First-principles data

With transition-state theory on optB88-vdW//r2SCAN+rVV10, we obtain for the reaction O-H* + Hf(OiPr)4 → O-Hf(OiPr)3* + iPrOH (Hf(OiPr)4 = tetraisopropoxohafnium) at a full inhibitor layer of (dimethylamino)trimethylsilane (bound by SiMe3(NMe2) + H* → SiC3H9* + C2H7N; 2.5 per nm²) on amorphous HfO2 with 6.7 OH/nm² (at a gas pressure of 10 Pa, in a 1.19 nm² simulation cell) (remark: not checked against measurements; a surface atom is drawn up, over an unknown barrier; crowded by its periodic images; from a constrained structure, not a true saddle; one patch of a glass that a learned potential made; the top may be a constrained point on the way into the layer; with estimated vibrations) a log10(r_net / s⁻¹) per site at 150 °C, competing reactions neglected of -2.4, a log10(r_net / s⁻¹) per site at 250 °C, competing reactions neglected of -2.4 and a log10(r_net / s⁻¹) per site at 350 °C, competing reactions neglected of -2.7. Calculations on the reaction TiBr4 → TiBr3* + Br* at a full inhibitor layer of aniline (bound by aniline → C6H6N* + ½ H2; 5.4 per nm²), less one molecule per cell, on clean (111) facet of Cu (at a gas pressure of 10 Pa, in a 1.48 nm² simulation cell) with transition-state theory on rev-vdW-DF2//r2SCAN+rVV10 (remark: not checked against measurements; an inhibitor lifts off the surface, over an unknown barrier; from a constrained structure, not a true saddle; includes a rearrangement of the surface; the inhibitors move aside, over an unknown barrier; the product can fall back, so it assumes a further step that takes 1 s; the top may be a constrained point on the way into the layer; with estimated vibrations) yield a log10(r_net / s⁻¹) per site at 250 °C, competing reactions neglected of -12.7, a log10(r_net / s⁻¹) per site at 400 °C, competing reactions neglected of -12.6 and a log10(r_net / s⁻¹) per site at 550 °C, competing reactions neglected of -12.5. Calculations on the reaction Ru(tmm)(CO)3 → Ru(CO)3* + tmm* (Ru(tmm)(CO)3 = tricarbonyl(trimethylenemethane)ruthenium) on W(110), with half a layer of O in threefold hollows (2×1) (1.13 nm² cell, gas at 10 Pa) with transition-state theory on r2SCAN+rVV10 (remark: this method missed its lab check on sticking probabilities; a bond of the adsorbed molecule is much longer than in the gas; a lower, reacted state exists; a structure isn't fully relaxed; the saddle covers only part of the step; the saddle may be that of another motion; with estimated vibrations) yield a log10(r_net / s⁻¹) per site at 150 °C, competing reactions neglected of -3.3, a log10(r_net / s⁻¹) per site at 250 °C, competing reactions neglected of -3.2, a log10(r_net / s⁻¹) per site at 350 °C, competing reactions neglected of -3.0 and a log10(r_net / s⁻¹) per site at 450 °C, competing reactions neglected of -3.0. With transition-state theory on rev-vdW-DF2//r2SCAN+rVV10, we obtain for the reaction O-H* + Ru(tmm)(CO)3 → O-Ru(CO)3(tmm·H)* (Ru(tmm)(CO)3 = tricarbonyl(trimethylenemethane)ruthenium) at a full inhibitor layer of benzoic acid (bound by PhCOOH + OH* → C7H5O2* + H2O; 3.4 per nm²) on amorphous SiO2 with 4.1 OH/nm² (at a gas pressure of 10 Pa, in a 1.45 nm² simulation cell) (remark: not checked against measurements; from a constrained structure, not a true saddle; one patch of a glass that a learned potential made; other bonds change too; the final products' energy is unknown; the slab has a lower form; with estimated vibrations) a log10(r_net / s⁻¹) per site at 150 °C, competing reactions neglected of -34.6, a log10(r_net / s⁻¹) per site at 250 °C, competing reactions neglected of -28.3 and a log10(r_net / s⁻¹) per site at 350 °C, competing reactions neglected of -24.0. Calculations on the reaction TiI4 → TiI3* + I* at a full inhibitor layer of aniline (bound by aniline → C6H6N* + ½ H2; 1.9 per nm²), less one molecule per cell, on clean (0001) facet of Ru (at a gas pressure of 10 Pa, in a 1.57 nm² simulation cell) with transition-state theory on rev-vdW-DF2//r2SCAN+rVV10 (remark: not checked against measurements; an unconfirmed saddle; other bonds change too; with estimated vibrations) yield a log10(r_net / s⁻¹) per site at 250 °C, competing reactions neglected of 4.0, a log10(r_net / s⁻¹) per site at 400 °C, competing reactions neglected of 3.9 and a log10(r_net / s⁻¹) per site at 550 °C, competing reactions neglected of 3.9. With transition-state theory on rev-vdW-DF2//r2SCAN+rVV10, we obtain for the reaction Mo(CO)6 → Mo(CO)5* + CO* at a full inhibitor layer of butanoic acid (bound by nPrCOOH → C4H7O2* + ½ H2; 5.6 per nm²) on pristine (100) surface of TiN (at a gas pressure of 10 Pa, in a 1.78 nm² simulation cell) (remark: not checked against measurements; from a constrained structure, not a true saddle; its electronic state is in doubt; the final products' energy is unknown; with estimated vibrations) a log10(r_net / s⁻¹) per site at 150 °C, competing reactions neglected of -59.5, a log10(r_net / s⁻¹) per site at 250 °C, competing reactions neglected of -48.5 and a log10(r_net / s⁻¹) per site at 350 °C, competing reactions neglected of -41.0.